Simulation summary

Within TM, Co3Pd2 (P6_3/mmc, no. 194) (remark: doubtful: it includes the strain energy of another functional's geometry) is found to have an E_form of 0.09 eV per atom.

the Ti2VIr3(101) surface (P4/mmm, no. 123) (11.0 Å thick layer) was studied in r2SCAN meta-GGA, where its γ_surf equals 2.43 J/m^2.

Within WC, Cu2ZnSiS3Te (Cm) (remark: doubtful: it includes the strain energy of another functional's geometry) is found to have an E_form of -0.43 eV per atom.

Within HSE06 hybrid DFT, a neutral Te-on-Pt antisite defect (Te_Pt) (next to 4 Se and 2 Te) in a sheet of Pt3TaTeSe7 (supercell of 36 atoms) (remark: doubtful) is found to have a work function Φ of 4.70 eV.

BaSr2Si3O9 (R3m, no. 160) was studied in rigid-ion Morse (force field), where its Hill shear modulus equals 64.84 GPa, its aggregate Young's modulus Y (VRH) equals 169.2 GPa, its max. Γ phonon freq. (computed cell) equals 942.2 1/cm, its ΔH_mix relative to BaSiO3 (R-3m) and SrSiO3 (R-3m) equals 8.095 meV/atom, its ν_H equals 0.305 and its polycrystalline longitudinal elastic wave velocity v_l equals 6.721 km s⁻¹.

Ga4AlPSb4 (R3m, no. 160) was studied in r2SCAN meta-GGA, where its a equals 4.256 Å and its lattice parameter c equals 52.02 Å.

Within r2SCAN+D3(BJ), a C-for-N substitution (C_N) in Al3NP2 (Imm2, no. 44) (1 out of 9) (remark: doubtful) is found to have an energy of substitution of 3.00 eV.

The (001) surface of AmI2 (P21/c) (15.2 Å film) was studied in r2SCAN meta-GGA, where its ionization energy equals 3.52 eV.